Relaxed structures from a DFT study of the reaction O-H* + ZrCl4 → O-ZrCl3* + HCl (first ligand exchange) on chlorinated α-Al2O3(0001), with 5.1 terminal Cl and 5.1 bridging OH per nm²

They can include metastable forms, forms that only their symmetry keeps from distorting, and reference structures, such as a clean host or a free molecule. Many lattices were held, and may come from another functional. Learned potentials proposed many of the starting structures, and made any amorphous part.

A slab (56 Al, 18 Cl, 14 H, 84 O and 1 Zr atoms), relaxed in r2SCAN+rVV10 with the first 49 atoms held:
173
Lattice="12.5758 0 0 -6.2879 10.891 0 0 0 30" pbc="T T F"
Cl 7.958 1.451 6
Cl 3.473 2.996 6
Cl -1.035 4.543 6
Cl 7.07 6.114 6
Cl 2.557 7.667 6
Cl -1.926 9.218 6
Cl 6.163 10.778 6.001
H 1.761 1.189 7.833
H 9.84 2.75 7.829
H 5.354 4.301 7.833
H 0.86 5.86 7.831
H -3.632 7.416 7.831
H 4.453 8.972 7.831
H -0.038 10.528 7.832
Al 7.937 1.525 8.087
Al 3.446 3.079 8.087
Al -1.046 4.635 8.087
Al 7.04 6.192 8.087
Al 2.547 7.748 8.087
Al -1.944 9.303 8.087
Al 6.141 10.86 8.087
O 1.212 1.088 8.631
O 9.296 2.645 8.631
O 4.805 4.2 8.631
O 0.312 5.756 8.629
O -4.177 7.312 8.631
O 3.905 8.868 8.629
O -0.585 10.424 8.63
O 10.987 0.624 8.8
O 3.785 1.535 8.829
O 6.496 2.179 8.801
O -0.706 3.09 8.828
O 2.005 3.735 8.8
O 7.378 4.646 8.828
O -2.487 5.291 8.801
O 2.886 6.202 8.827
O 5.598 6.847 8.8
O -1.605 7.758 8.828
O 1.106 8.403 8.801
O 6.479 9.314 8.828
O -3.385 9.958 8.801
O 1.988 10.87 8.827
Al 5.338 1.126 9.641
Al 0.847 2.682 9.64
Al 8.931 4.238 9.641
Al 4.44 5.794 9.639
Al -0.051 7.35 9.64
Al -4.543 8.906 9.64
Al 3.542 10.462 9.64
Al 2.734 0.52 9.986
Al 10.82 2.076 9.984
Al 6.327 3.631 9.982
Al 1.835 5.188 9.982
Al -2.656 6.745 9.984
Al 5.429 8.299 9.982
Al 0.938 9.855 9.983
O 4.306 0.08 10.882
O 6.743 0.546 10.909
O 9.612 0.964 10.918
O -0.181 1.633 10.881
O 2.253 2.101 10.911
O 5.117 2.518 10.923
O 7.901 3.191 10.876
O 10.338 3.66 10.909
O 0.627 4.076 10.919
O 3.409 4.747 10.875
O 5.845 5.212 10.904
O 8.71 5.632 10.919
O -1.084 6.306 10.878
O 1.353 6.77 10.907
O 4.218 7.187 10.916
O 7.004 7.861 10.875
O -3.134 8.331 10.915
O -0.273 8.744 10.924
O 2.513 9.414 10.876
O 4.95 9.881 10.91
O -4.76 10.299 10.926
Al 12.563 0 11.742
Al 8.071 1.558 11.729
Al 3.578 3.116 11.733
Al -0.912 4.673 11.731
Al 7.169 6.229 11.726
Al 2.681 7.782 11.732
Al -1.809 9.342 11.745
Al 5.403 1.033 12.241
Al 0.914 2.582 12.241
Al 9 4.144 12.238
Al 4.506 5.696 12.234
Al 0.012 7.257 12.238
Al -4.471 8.812 12.243
Al 3.615 10.363 12.239
O 8.364 0.071 13.042
O -0.625 3.182 13.049
O 7.459 4.734 13.05
O 2.967 6.295 13.047
O 5.83 6.706 13.048
O 11.227 0.488 13.066
O 1.089 0.953 13.115
O 3.862 1.623 13.064
O 6.73 2.046 13.066
O 9.173 2.51 13.092
O 2.238 3.599 13.06
O 4.676 4.065 13.094
O -2.252 5.159 13.064
O 0.184 5.627 13.091
O 8.278 7.178 13.09
O -1.525 7.855 13.066
O 1.342 8.267 13.06
O 3.784 8.732 13.099
O 6.567 9.411 13.058
O -3.15 9.828 13.09
O -0.713 10.29 13.097
Al 2.656 0.517 14.021
Al 10.747 2.07 13.992
Al 6.249 3.628 14.001
Al 1.758 5.186 13.987
Al -2.734 6.744 14.002
Al 5.36 8.286 14.002
Al 0.866 9.845 13.98
Al 8.151 1.468 14.317
Al 3.631 3.027 14.324
Al -0.85 4.582 14.322
Al 7.237 6.128 14.311
Al 2.752 7.688 14.328
Al -1.743 9.256 14.349
Al -6.229 10.796 14.344
O 6.994 0.402 15.146
O 9.696 1.053 15.147
O 5.179 2.621 15.15
O 0.704 4.173 15.131
O 8.787 5.725 15.145
O 2.48 1.979 15.195
O -2.003 3.527 15.17
O 6.081 5.084 15.173
O 1.589 6.638 15.17
O 4.296 7.271 15.154
O -2.898 8.205 15.209
O -0.185 8.834 15.151
O 5.183 9.749 15.182
O -4.676 10.382 15.194
O 7.773 3.052 15.342
O 3.268 4.62 15.323
O -1.215 6.171 15.349
O 6.845 7.725 15.255
O 2.383 9.278 15.339
O -0.313 1.502 15.35
O -2.065 10.855 15.39
Al 5.581 1.092 15.857
Al 1.028 2.64 15.894
Al 9.128 4.179 15.885
Al 4.634 5.724 15.89
Al 0.148 7.286 15.885
Al -4.374 8.809 15.903
Al 3.737 10.398 15.89
H 11.704 1.408 16.144
H 2.725 4.525 16.128
H 6.372 7.607 16.103
H 1.837 9.168 16.138
H 7.276 2.899 16.173
H -1.756 6.056 16.152
H -2.61 10.778 16.211
Cl 6.261 1.537 17.86
Cl -4.796 8.416 17.927
Cl 0.872 2.852 17.968
Cl 9.133 4.266 17.971
Cl 4.532 5.687 17.975
Cl 0.137 7.382 17.972
Cl 3.678 10.469 17.976
Cl 3.199 0.326 18.208
Zr 4.635 0.706 20.113
Cl 0.182 10.217 20.469
Cl 4.983 2.908 20.757
Cl -3.137 10.841 21.721

A slab (56 Al, 18 Cl, 14 H, 84 O and 1 Zr atoms), relaxed in r2SCAN+rVV10 with the first 49 atoms held:
173
Lattice="12.5758 0 0 -6.2879 10.891 0 0 0 30" pbc="T T F"
Cl 7.958 1.451 6
Cl 3.473 2.996 6
Cl -1.035 4.543 6
Cl 7.07 6.114 6
Cl 2.557 7.667 6
Cl -1.926 9.218 6
Cl 6.163 10.778 6.001
H 1.761 1.189 7.833
H 9.84 2.75 7.829
H 5.354 4.301 7.833
H 0.86 5.86 7.831
H -3.632 7.416 7.831
H 4.453 8.972 7.831
H -0.038 10.528 7.832
Al 7.937 1.525 8.087
Al 3.446 3.079 8.087
Al -1.046 4.635 8.087
Al 7.04 6.192 8.087
Al 2.547 7.748 8.087
Al -1.944 9.303 8.087
Al 6.141 10.86 8.087
O 1.212 1.088 8.631
O 9.296 2.645 8.631
O 4.805 4.2 8.631
O 0.312 5.756 8.629
O -4.177 7.312 8.631
O 3.905 8.868 8.629
O -0.585 10.424 8.63
O 10.987 0.624 8.8
O 3.785 1.535 8.829
O 6.496 2.179 8.801
O -0.706 3.09 8.828
O 2.005 3.735 8.8
O 7.378 4.646 8.828
O -2.487 5.291 8.801
O 2.886 6.202 8.827
O 5.598 6.847 8.8
O -1.605 7.758 8.828
O 1.106 8.403 8.801
O 6.479 9.314 8.828
O -3.385 9.958 8.801
O 1.988 10.87 8.827
Al 5.338 1.126 9.641
Al 0.847 2.682 9.64
Al 8.931 4.238 9.641
Al 4.44 5.794 9.639
Al -0.051 7.35 9.64
Al -4.543 8.906 9.64
Al 3.542 10.462 9.64
Al 2.734 0.519 9.986
Al 10.819 2.075 9.985
Al 6.325 3.633 9.981
Al 1.835 5.187 9.985
Al -2.656 6.745 9.982
Al 5.429 8.301 9.984
Al 0.935 9.856 9.984
O 4.309 0.08 10.875
O 6.747 0.552 10.904
O 9.606 0.963 10.927
O -0.183 1.634 10.882
O 2.251 2.104 10.908
O 5.119 2.523 10.918
O 7.898 3.193 10.88
O 10.338 3.655 10.91
O 0.627 4.075 10.922
O 3.409 4.749 10.88
O 5.846 5.218 10.909
O 8.711 5.629 10.921
O -1.081 6.301 10.877
O 1.358 6.771 10.915
O 4.219 7.19 10.923
O 7.001 7.858 10.876
O -3.136 8.32 10.903
O -0.27 8.738 10.918
O 2.509 9.418 10.884
O 4.946 9.885 10.911
O -4.765 10.301 10.914
Al 12.569 0.002 11.738
Al 8.064 1.563 11.734
Al 3.578 3.111 11.73
Al -0.911 4.67 11.728
Al 7.173 6.23 11.735
Al 2.681 7.786 11.74
Al -1.813 9.334 11.743
Al 5.393 1.025 12.23
Al 0.922 2.57 12.249
Al 8.996 4.145 12.236
Al 4.507 5.706 12.236
Al 0.015 7.259 12.237
Al -4.472 8.813 12.235
Al 3.608 10.371 12.241
O 3.865 1.648 13.045
O 6.56 9.41 13.039
O -3.159 9.806 13.044
O 8.349 0.07 13.07
O 11.221 0.497 13.069
O 1.103 0.955 13.123
O 6.719 2.038 13.073
O 9.157 2.514 13.097
O -0.623 3.178 13.064
O 2.234 3.61 13.068
O 4.679 4.08 13.098
O 7.457 4.743 13.054
O -2.251 5.153 13.06
O 0.189 5.625 13.1
O 2.972 6.304 13.062
O 5.833 6.716 13.07
O 8.273 7.175 13.091
O -1.513 7.853 13.057
O 1.347 8.269 13.08
O 3.779 8.739 13.105
O -0.685 10.277 13.053
Al 10.727 2.072 13.994
Al 6.248 3.639 13.985
Al 1.76 5.192 13.989
Al -2.727 6.747 13.984
Al 5.365 8.301 13.991
Al 0.845 9.85 13.98
Al 2.72 0.474 14.097
Al 8.11 1.466 14.334
Al 3.633 3.034 14.31
Al -0.855 4.577 14.32
Al 7.248 6.15 14.336
Al 2.757 7.703 14.342
Al -1.756 9.282 14.348
Al -6.225 10.806 14.318
O 9.666 1.065 15.146
O 5.181 9.75 15.149
O 6.954 0.423 15.227
O 2.498 2 15.204
O 5.188 2.632 15.16
O -2.007 3.526 15.183
O 0.697 4.179 15.164
O 6.091 5.092 15.185
O 8.798 5.716 15.152
O 1.599 6.645 15.19
O 4.311 7.289 15.167
O -2.884 8.169 15.176
O -0.176 8.841 15.164
O -4.724 10.397 15.179
O -2.155 10.809 15.202
O 7.751 3.063 15.324
O 3.272 4.632 15.322
O -1.219 6.166 15.317
O 6.906 7.752 15.335
O -0.324 1.498 15.38
O 2.408 9.296 15.405
Al 5.373 0.986 15.7
Al 1.032 2.619 15.85
Al 9.113 4.166 15.879
Al 4.636 5.733 15.876
Al 0.131 7.276 15.863
Al -4.281 8.889 15.9
Al 3.77 10.426 15.878
H 7.168 2.958 16.094
H 2.724 4.527 16.12
H -1.782 6.084 16.108
H 6.361 7.658 16.135
H 1.788 9.215 16.149
H 11.72 1.344 16.186
Cl 4.979 1.426 17.902
Cl 4.127 10.749 17.929
Cl 1.054 2.785 17.988
Cl 9.032 4.168 17.977
Cl 4.539 5.691 17.975
Cl -0.005 7.22 17.961
Cl -4.38 8.79 18.002
H 2.144 1.461 19.107
Cl 1.038 10.278 19.319
Zr -1.098 10.866 19.99
Cl 2.518 0.685 20.122
Cl -1.894 8.86 20.819
Cl 5.62 1.349 21.787

A slab (56 Al, 18 Cl, 14 H, 84 O and 1 Zr atoms), relaxed in r2SCAN+rVV10 with the first 49 atoms held:
173
Lattice="12.5758 0 0 -6.2879 10.891 0 0 0 30" pbc="T T F"
Cl 7.958 1.451 6
Cl 3.473 2.996 6
Cl -1.035 4.543 6
Cl 7.07 6.114 6
Cl 2.557 7.667 6
Cl -1.926 9.218 6
Cl 6.163 10.778 6.001
H 1.761 1.189 7.833
H 9.84 2.75 7.829
H 5.354 4.301 7.833
H 0.86 5.86 7.831
H -3.632 7.416 7.831
H 4.453 8.972 7.831
H -0.038 10.528 7.832
Al 7.937 1.525 8.087
Al 3.446 3.079 8.087
Al -1.046 4.635 8.087
Al 7.04 6.192 8.087
Al 2.547 7.748 8.087
Al -1.944 9.303 8.087
Al 6.141 10.86 8.087
O 1.212 1.088 8.631
O 9.296 2.645 8.631
O 4.805 4.2 8.631
O 0.312 5.756 8.629
O -4.177 7.312 8.631
O 3.905 8.868 8.629
O -0.585 10.424 8.63
O 10.987 0.624 8.8
O 3.785 1.535 8.829
O 6.496 2.179 8.801
O -0.706 3.09 8.828
O 2.005 3.735 8.8
O 7.378 4.646 8.828
O -2.487 5.291 8.801
O 2.886 6.202 8.827
O 5.598 6.847 8.8
O -1.605 7.758 8.828
O 1.106 8.403 8.801
O 6.479 9.314 8.828
O -3.385 9.958 8.801
O 1.988 10.87 8.827
Al 5.338 1.126 9.641
Al 0.847 2.682 9.64
Al 8.931 4.238 9.641
Al 4.44 5.794 9.639
Al -0.051 7.35 9.64
Al -4.543 8.906 9.64
Al 3.542 10.462 9.64
Al 2.734 0.519 9.986
Al 10.819 2.075 9.985
Al 6.325 3.633 9.981
Al 1.835 5.187 9.985
Al -2.656 6.745 9.981
Al 5.43 8.301 9.984
Al 0.935 9.856 9.984
O 4.309 0.08 10.875
O 6.747 0.552 10.905
O 9.606 0.963 10.927
O -0.183 1.634 10.882
O 2.251 2.104 10.908
O 5.12 2.524 10.918
O 7.897 3.193 10.88
O 10.337 3.655 10.91
O 0.627 4.075 10.922
O 3.409 4.749 10.88
O 5.846 5.218 10.909
O 8.711 5.629 10.921
O -1.08 6.301 10.876
O 1.358 6.771 10.915
O 4.219 7.189 10.923
O 7.001 7.858 10.876
O -3.136 8.32 10.902
O -0.27 8.738 10.918
O 2.509 9.418 10.884
O 4.945 9.884 10.911
O -4.765 10.301 10.914
Al 12.569 0.002 11.737
Al 8.064 1.563 11.734
Al 3.579 3.111 11.73
Al -0.911 4.67 11.728
Al 7.173 6.23 11.735
Al 2.681 7.786 11.74
Al -1.813 9.334 11.743
Al 5.393 1.025 12.231
Al 0.922 2.57 12.249
Al 8.996 4.145 12.236
Al 4.507 5.706 12.236
Al 0.015 7.259 12.237
Al -4.472 8.813 12.235
Al 3.608 10.37 12.242
O 3.866 1.648 13.045
O 6.56 9.41 13.039
O -3.159 9.806 13.044
O 8.349 0.07 13.07
O 11.221 0.497 13.069
O 1.103 0.956 13.122
O 6.718 2.038 13.074
O 9.157 2.513 13.097
O -0.623 3.178 13.063
O 2.233 3.61 13.068
O 4.679 4.08 13.098
O 7.457 4.743 13.054
O -2.251 5.153 13.059
O 0.188 5.625 13.1
O 2.972 6.303 13.062
O 5.832 6.716 13.07
O 8.273 7.175 13.09
O -1.513 7.854 13.057
O 1.346 8.268 13.08
O 3.779 8.738 13.106
O -0.684 10.276 13.055
Al 10.726 2.072 13.994
Al 6.249 3.639 13.986
Al 1.759 5.192 13.991
Al -2.726 6.747 13.983
Al 5.366 8.3 13.992
Al 0.846 9.85 13.981
Al 2.719 0.474 14.097
Al 8.11 1.466 14.335
Al 3.634 3.034 14.31
Al -0.856 4.577 14.318
Al 7.248 6.15 14.334
Al 2.756 7.702 14.343
Al -1.756 9.282 14.349
Al -6.227 10.806 14.318
O 9.665 1.065 15.146
O 5.18 9.75 15.15
O 6.953 0.423 15.229
O 2.498 2 15.204
O 5.188 2.632 15.16
O -2.007 3.526 15.182
O 0.695 4.18 15.165
O 6.091 5.092 15.186
O 8.797 5.717 15.151
O 1.599 6.644 15.191
O 4.311 7.288 15.169
O -2.885 8.17 15.175
O -0.176 8.84 15.166
O -4.726 10.399 15.179
O -2.155 10.808 15.203
O 7.752 3.064 15.326
O 3.272 4.63 15.322
O -1.222 6.167 15.312
O 6.905 7.754 15.335
O -0.326 1.499 15.377
O 2.405 9.297 15.402
Al 5.371 0.986 15.702
Al 1.031 2.619 15.849
Al 9.114 4.169 15.879
Al 4.637 5.731 15.877
Al 0.13 7.274 15.863
Al -4.282 8.891 15.899
Al 3.769 10.426 15.879
H 7.169 2.959 16.096
H 2.728 4.523 16.123
H -1.785 6.087 16.104
H 6.359 7.659 16.134
H 1.783 9.217 16.145
H 11.716 1.349 16.183
Cl 4.96 1.428 17.903
Cl 4.114 10.738 17.932
Cl 1.043 2.776 17.988
Cl 9.041 4.19 17.976
Cl 4.534 5.674 17.975
Cl -0.01 7.193 17.96
Cl -4.373 8.803 18.002
H 2.127 1.457 19.11
Cl 1.002 10.249 19.287
Zr -1.119 10.857 19.986
Cl 2.504 0.694 20.137
Cl -1.911 8.859 20.84
Cl 5.631 1.346 21.77

A slab (56 Al, 18 Cl, 14 H, 84 O and 1 Zr atoms), relaxed in r2SCAN+rVV10 with the first 49 atoms held:
173
Lattice="12.5758 0 0 -6.2879 10.891 0 0 0 30" pbc="T T F"
Cl 7.958 1.451 6
Cl 3.473 2.996 6
Cl -1.035 4.543 6
Cl 7.07 6.114 6
Cl 2.557 7.667 6
Cl -1.926 9.218 6
Cl 6.163 10.778 6.001
H 1.761 1.189 7.833
H 9.84 2.75 7.829
H 5.354 4.301 7.833
H 0.86 5.86 7.831
H -3.632 7.416 7.831
H 4.453 8.972 7.831
H -0.038 10.528 7.832
Al 7.937 1.525 8.087
Al 3.446 3.079 8.087
Al -1.046 4.635 8.087
Al 7.04 6.192 8.087
Al 2.547 7.748 8.087
Al -1.944 9.303 8.087
Al 6.141 10.86 8.087
O 1.212 1.088 8.631
O 9.296 2.645 8.631
O 4.805 4.2 8.631
O 0.312 5.756 8.629
O -4.177 7.312 8.631
O 3.905 8.868 8.629
O -0.585 10.424 8.63
O 10.987 0.624 8.8
O 3.785 1.535 8.829
O 6.496 2.179 8.801
O -0.706 3.09 8.828
O 2.005 3.735 8.8
O 7.378 4.646 8.828
O -2.487 5.291 8.801
O 2.886 6.202 8.827
O 5.598 6.847 8.8
O -1.605 7.758 8.828
O 1.106 8.403 8.801
O 6.479 9.314 8.828
O -3.385 9.958 8.801
O 1.988 10.87 8.827
Al 5.338 1.126 9.641
Al 0.847 2.682 9.64
Al 8.931 4.238 9.641
Al 4.44 5.794 9.639
Al -0.051 7.35 9.64
Al -4.543 8.906 9.64
Al 3.542 10.462 9.64
Al 2.742 0.514 9.993
Al 10.815 2.077 9.977
Al 6.327 3.63 9.982
Al 1.834 5.191 9.977
Al -2.657 6.751 9.987
Al 5.43 8.298 9.977
Al 0.935 9.853 9.99
O 4.311 0.073 10.913
O 6.739 0.539 10.918
O 9.609 0.964 10.914
O -0.183 1.636 10.869
O 2.257 2.101 10.912
O 5.115 2.51 10.93
O 7.898 3.188 10.874
O 10.336 3.662 10.903
O 0.627 4.077 10.917
O 3.408 4.743 10.869
O 5.847 5.208 10.901
O 8.71 5.631 10.915
O -1.087 6.315 10.878
O 1.351 6.773 10.903
O 4.224 7.187 10.905
O 7.008 7.861 10.869
O -3.127 8.336 10.935
O -0.275 8.749 10.947
O 2.513 9.412 10.872
O 4.947 9.879 10.899
O -4.757 10.304 10.924
Al 8.07 1.556 11.727
Al 3.58 3.119 11.728
Al -0.918 4.684 11.722
Al 7.174 6.231 11.723
Al 2.686 7.777 11.723
Al 6.267 10.89 11.717
Al -1.806 9.331 11.822
Al 0.899 2.595 12.219
Al 9 4.147 12.234
Al 4.517 5.692 12.224
Al -4.461 8.811 12.247
Al 3.608 10.359 12.233
Al 5.402 1.012 12.26
Al 0.012 7.274 12.251
O 8.36 0.062 13.041
O 11.222 0.487 13.042
O -0.634 3.188 13.034
O 7.459 4.73 13.044
O 2.981 6.293 13.01
O 5.837 6.7 13.034
O 6.571 9.416 13.033
O 1.065 0.976 13.089
O 3.85 1.6 13.098
O 6.727 2.036 13.067
O 9.17 2.512 13.08
O 2.239 3.58 13.063
O 4.668 4.055 13.086
O -2.255 5.168 13.057
O 0.183 5.627 13.067
O 8.28 7.172 13.083
O -1.51 7.877 13.11
O 1.355 8.274 13.067
O 3.795 8.725 13.079
O -3.149 9.847 13.122
O -0.71 10.293 13.202
Al 1.767 5.191 13.934
Al 2.592 0.52 13.959
Al 10.744 2.073 13.983
Al 6.248 3.625 13.985
Al -2.732 6.763 14.013
Al 5.374 8.277 13.977
Al 0.898 9.819 14.036
Al 8.155 1.462 14.306
Al 3.619 3.025 14.336
Al -0.861 4.593 14.301
Al 7.243 6.122 14.311
Al 2.781 7.694 14.312
Al 6.319 10.799 14.308
Al -1.693 9.27 14.54
O 9.695 1.054 15.116
O 5.173 2.604 15.119
O 0.71 4.182 15.089
O 8.788 5.718 15.149
O 1.646 6.61 15.097
O 4.317 7.261 15.135
O 5.186 9.732 15.138
O 7.037 0.398 15.181
O -1.999 3.53 15.16
O 6.08 5.071 15.16
O 6.857 7.725 15.229
O -2.954 8.203 15.204
O -4.69 10.429 15.153
O -0.34 1.491 15.303
O 2.479 1.955 15.254
O 7.77 3.047 15.326
O 3.281 4.608 15.337
O -1.222 6.172 15.328
O -0.111 8.714 15.253
O 2.432 9.281 15.367
Al 5.569 1.071 15.796
Al 0.964 2.653 15.851
Al 9.129 4.168 15.877
Al 4.642 5.723 15.888
Al -4.409 8.873 15.888
Al 3.781 10.423 15.882
O -1.834 10.612 15.901
Al 0.24 7.126 15.951
H 11.728 1.358 16.135
H 2.668 4.593 16.096
H -1.746 6.035 16.139
H 6.357 7.65 16.069
H 7.272 2.896 16.153
H 1.851 9.196 16.161
H 2.726 0.992 16.988
Cl 7.348 8.757 17.846
Cl 5.993 1.663 17.87
Cl 0.557 2.788 17.901
Cl 0.599 6.264 17.852
Cl 4.148 10.803 17.909
Cl 9.088 4.188 17.966
Cl 4.619 5.737 17.976
Cl -2.122 7.894 18.106
Cl 1.038 9.518 18.148
Zr -1.274 10.065 18.128
Cl 2.831 0.688 18.261
Cl -1.469 10.419 20.423

A slab (56 Al, 18 Cl, 14 H, 84 O and 1 Zr atoms), relaxed in r2SCAN+rVV10 with the first 49 atoms held:
173
Lattice="12.5758 0 0 -6.2879 10.891 0 0 0 30" pbc="T T F"
Cl 7.958 1.451 6
Cl 3.473 2.996 6
Cl -1.035 4.543 6
Cl 7.07 6.114 6
Cl 2.557 7.667 6
Cl -1.926 9.218 6
Cl 6.163 10.778 6
H 1.761 1.189 7.833
H 9.84 2.75 7.829
H 5.354 4.301 7.833
H 0.86 5.86 7.831
H -3.632 7.416 7.831
H 4.453 8.972 7.831
H -0.038 10.528 7.832
Al 7.937 1.525 8.087
Al 3.446 3.079 8.087
Al -1.046 4.635 8.087
Al 7.04 6.192 8.087
Al 2.547 7.748 8.087
Al -1.944 9.303 8.087
Al 6.141 10.86 8.087
O 1.212 1.088 8.631
O 9.296 2.645 8.631
O 4.805 4.2 8.631
O 0.312 5.756 8.629
O -4.177 7.312 8.631
O 3.905 8.868 8.629
O -0.585 10.424 8.63
O 10.987 0.624 8.8
O 3.785 1.535 8.829
O 6.496 2.179 8.801
O -0.706 3.09 8.828
O 2.005 3.735 8.8
O 7.377 4.646 8.828
O -2.487 5.291 8.801
O 2.886 6.202 8.827
O 5.598 6.847 8.8
O -1.605 7.758 8.828
O 1.106 8.403 8.801
O 6.479 9.314 8.828
O -3.385 9.959 8.801
O 1.988 10.87 8.827
Al 5.338 1.126 9.641
Al 0.847 2.682 9.64
Al 8.931 4.238 9.641
Al 4.44 5.794 9.639
Al -0.051 7.349 9.64
Al -4.543 8.906 9.64
Al 3.542 10.462 9.64
Al 2.734 0.52 9.983
Al 10.818 2.076 9.983
Al 6.327 3.631 9.985
Al 1.837 5.187 9.984
Al -2.656 6.744 9.982
Al 5.428 8.299 9.982
Al 0.937 9.856 9.985
O 4.308 0.082 10.877
O 6.747 0.549 10.912
O 9.607 0.961 10.922
O -0.183 1.634 10.876
O 2.254 2.101 10.91
O 5.12 2.52 10.924
O 7.9 3.192 10.878
O 10.337 3.658 10.907
O 0.628 4.076 10.919
O 3.412 4.746 10.88
O 5.845 5.214 10.909
O 8.711 5.632 10.919
O -1.081 6.303 10.876
O 1.356 6.769 10.91
O 4.219 7.187 10.92
O 7.001 7.86 10.875
O -3.136 8.327 10.906
O -0.271 8.741 10.919
O 2.51 9.415 10.881
O 4.946 9.88 10.909
O -4.764 10.299 10.92
Al 12.559 0.003 11.732
Al 8.071 1.564 11.74
Al 3.581 3.113 11.738
Al -0.912 4.671 11.73
Al 7.172 6.228 11.729
Al 2.68 7.782 11.735
Al -1.809 9.34 11.73
Al 5.41 1.03 12.245
Al 0.917 2.586 12.236
Al 8.998 4.143 12.24
Al 4.51 5.693 12.24
Al 0.016 7.256 12.239
Al -4.475 8.813 12.234
Al 3.604 10.365 12.241
O -0.623 3.182 13.044
O 7.456 4.74 13.048
O 8.352 0.069 13.068
O 11.219 0.486 13.064
O 1.087 0.953 13.095
O 3.873 1.632 13.056
O 6.727 2.045 13.078
O 9.168 2.503 13.089
O 2.243 3.6 13.06
O 4.685 4.064 13.112
O -2.249 5.158 13.062
O 0.188 5.624 13.095
O 2.973 6.295 13.055
O 5.829 6.714 13.064
O 8.27 7.184 13.088
O -1.524 7.849 13.053
O 1.343 8.266 13.067
O 3.781 8.733 13.104
O 6.562 9.408 13.053
O -3.151 9.825 13.058
O -0.707 10.281 13.082
Al 2.667 0.517 13.985
Al 10.738 2.066 13.987
Al 6.261 3.625 14.021
Al 1.763 5.18 13.987
Al -2.733 6.745 13.992
Al 5.354 8.294 13.998
Al 0.851 9.853 14.006
Al 8.122 1.463 14.34
Al 3.652 3.017 14.337
Al -0.841 4.578 14.32
Al 7.235 6.139 14.314
Al 2.746 7.689 14.33
Al -1.74 9.253 14.323
Al -6.228 10.8 14.327
O 0.71 4.166 15.141
O 8.786 5.737 15.126
O -0.194 8.825 15.148
O 6.932 0.421 15.19
O 9.679 1.051 15.162
O 2.478 1.972 15.171
O 5.194 2.625 15.202
O -1.995 3.517 15.156
O 6.087 5.094 15.182
O 1.591 6.634 15.177
O 4.297 7.278 15.172
O -2.897 8.202 15.177
O 5.187 9.751 15.175
O -4.67 10.393 15.156
O -0.322 1.498 15.326
O 7.796 3.091 15.313
O 3.268 4.617 15.33
O 6.865 7.735 15.317
O 2.372 9.282 15.343
O -2.076 10.846 15.306
O -1.212 6.158 15.362
Al 1.029 2.618 15.878
Al 9.153 4.203 15.861
Al 4.632 5.718 15.884
Al 0.144 7.282 15.885
Al -4.348 8.837 15.885
Al 3.739 10.392 15.886
Al 5.533 1.112 16.019
H 11.709 1.403 16.129
H 2.712 4.523 16.125
H 6.326 7.636 16.123
H -2.687 10.749 16.057
H 7.314 2.904 16.152
H -1.741 6.018 16.172
H 1.845 9.153 16.153
Cl 7.031 1.724 17.806
Cl 4.044 1.153 17.857
Cl 9.364 4.48 17.925
Cl 0.868 2.7 17.961
Cl 4.576 5.624 17.984
Cl 0.175 7.417 17.974
Cl -4.483 8.816 17.971
Cl 3.73 10.371 17.978
Zr 5.429 2.137 19.827
Cl 6.867 3.825 20.506
Cl 3.407 2.902 20.676
Cl 5.977 0.275 21.069
